{"formula": "MgPb2S3", "sg": "Immm", "xc": "rVV10", "calculated VBM–CBM gap [eV]": 0.6}
{"formula": "In5GaP5Sb", "sg": "Pmm2", "xc": "TASK", "calculated Eg (direct) [eV]": 1.022}
{"formula": "Cu3Si4", "sg": "I4/mmm", "xc": "PET-OMat-S (machine-learned potential)", "lowest zone-centre optic mode frequency (negative when imaginary) [cm^-1]": 27.57}
{"formula": "Al3NP2", "sg": "P63mc", "xc": "r2SCAN meta-GGA", "remark": "without LO-TO splitting", "highest phonon wavenumber at q = 0 (without LO–TO splitting) [cm^-1]": 756}